Calculated properties

| Compound | Symmetry | System | Functional | Relative coherence contribution to the lattice thermal conductivity at room temperature (BTE, HSE06, mass of one element modified) [%] | Relative contribution of four-phonon processes to the scattering of heat-carrying modes at room temperature, from the HSE06 Boltzmann transport equation with the atomic mass of one element modified [%] | Phonon mean free path at 50% cumulative lattice thermal conductivity at room temperature (BTE, HSE06, one element's mass changed) [nm] | a-axis lattice thermal conductivity at room temperature (BTE, HSE06, atomic mass of one element modified) [W/m-K] | HSE06 phonon thermal conductivity in the b direction at room temperature from Boltzmann transport theory with one element's mass artificially altered [W/m-K] | HSE06 phonon thermal conductivity in the c direction at room temperature from the Boltzmann transport equation with the mass of one atomic species changed [W/m-K] |
|---|---|---|---|---|---|---|---|---|---|
| trigonal SrZn<sub>7</sub>O<sub>8</sub> | P3m1 | temperature: 300, mass of: Sr, mass: 24.3 | Boltzmann equation in the hybrid HSE06, with Sr's mass set to 24.3 | 4.00 | 7.0 | 65.8 | 11.62 | 11.62 | 10.86 |
| tetragonal AgZn<sub>2</sub>AlS<sub>4</sub> | I-42m | temperature: 300, mass of: Zn, mass: 200.6 | Boltzmann equation in the hybrid HSE06, with Zn's mass set to 200.6 | 1.74 | 19.2 | 174.7 | 5.54 | 5.54 | 4.31 |
| pyrochlore Y<sub>2</sub>Ge<sub>2</sub>O<sub>7</sub> | - | temperature: 300, mass of: Y, mass: 30.0 | Boltzmann equation in the hybrid HSE06, with Y's mass set to 30 | 9.61 | 5.2 | 36.1 | 7.72 | 7.72 | 7.72 |
| BeCdGe2P4 | I-4 | temperature: 300, mass of: Cd, mass: 9.0 | Boltzmann equation in the hybrid HSE06, with Cd's mass set to 9 | 0.16 | 5.2 | 369.0 | 39.79 | 39.79 | 40.51 |
| LiSrAs | Pnma | temperature: 300, mass of: Sr, mass: 40.1 | Boltzmann equation in the hybrid HSE06, with Sr's mass set to 40.1 | 6.00 | 12.0 | 17.3 | 2.89 | 4.16 | 2.46 |
| monoclinic Cu<sub>2</sub>SiSe<sub>3</sub> | Cc | temperature: 300, mass of: Si, mass: 72.6 | Boltzmann equation in the hybrid HSE06, with Si's mass set to 72.6 | 8.62 | 15.0 | 69.4 | 1.99 | 1.96 | 2.21 |
| baddeleyite-type ScOF | - | temperature: 300, grain: 20, mass of: Sc, mass: 91.2 | Boltzmann equation in the hybrid HSE06, with Sc's mass set to 91.2 | 7.34 | 5.7 | 13.2 | 5.00 | 6.63 | 7.96 |
| CdBeS2 | I-42d | temperature: 300, mass of: Cd, mass: 200.6 | Boltzmann equation in the hybrid HSE06, with Cd's mass set to 200.6 | 1.71 | 8.1 | 242.8 | 8.66 | 8.66 | 6.23 |
| SNAS (Sr<sub>3</sub>Al<sub>3</sub>NbSi<sub>2</sub>O<sub>14</sub>) | - | temperature: 300, mass of: Sr, mass: 40.1 | Boltzmann equation in the hybrid HSE06, with Sr's mass set to 40.1 | 24.01 | 13.1 | 7.7 | 2.51 | 2.51 | 3.47 |
| cubic CaPo | Fm-3m | temperature: 300, mass of: Ca, mass: 60.0 | Boltzmann equation in the hybrid HSE06, with Ca's mass set to 60 | 0.70 | 14.8 | 36.8 | 6.31 | 6.31 | 6.31 |
| tetragonal Al<sub>2</sub>WO<sub>6</sub> | P4<sub>2</sub>/mnm | temperature: 300, grain: 20, mass of: W, mass: 96.0 | Boltzmann equation in the hybrid HSE06, with W's mass set to 96 | 4.51 | 4.0 | 37.9 | 15.25 | 15.25 | 13.08 |
| orthorhombic ordered Mg<sub>0.2</sub>Zn<sub>0.8</sub>O | Cmc2<sub>1</sub> | temperature: 300, mass of: Mg, mass: 65.4 | Boltzmann equation in the hybrid HSE06, with Mg's mass set to 65.4 | 2.05 | 9.9 | 187.3 | 37.16 | 42.94 | 49.46 |
| grossite CaAl<sub>4</sub>O<sub>7</sub> | - | temperature: 300, mass of: Ca, mass: 160.0 | Boltzmann equation in the hybrid HSE06, with Ca's mass set to 160 | 8.35 | 7.8 | 28.6 | 5.90 | 5.83 | 8.81 |
| monoclinic In<sub>4</sub>SnO<sub>8</sub> | C2/m | temperature: 300, mass of: In, mass: 27.0 | Boltzmann equation in the hybrid HSE06, with In's mass set to 27 | 4.02 | 9.6 | 29.9 | 6.44 | 19.68 | 7.85 |
| cubic Tm<sub>3</sub>Au<sub>3</sub>Sb<sub>4</sub> | I-43d | temperature: 300, mass of: Sb, mass: 209.0 | Boltzmann equation in the hybrid HSE06, with Sb's mass set to 209 | 10.97 | 5.2 | 39.9 | 1.33 | 1.33 | 1.33 |
| trigonal DyTiSbO<sub>6</sub> | P312 | temperature: 300, mass of: Ti, mass: 118.7 | Boltzmann equation in the hybrid HSE06, with Ti's mass set to 118.7 | 2.82 | 5.1 | 44.5 | 8.15 | 8.15 | 6.29 |
| cubic Ca<sub>6</sub>TiO<sub>8</sub> | Fm-3m | temperature: 300, mass of: Ti, mass: 178.5 | Boltzmann equation in the hybrid HSE06, with Ti's mass set to 178.5 | 7.30 | 5.1 | 47.9 | 6.12 | 6.12 | 6.12 |
| cubic ordered Mg<sub>0.75</sub>Zn<sub>0.25</sub>Te | P-43m | temperature: 300, grain: 20, mass of: Zn, mass: 200.6 | Boltzmann equation in the hybrid HSE06, with Zn's mass set to 200.6 | 1.60 | 14.3 | 109.2 | 6.18 | 6.18 | 6.18 |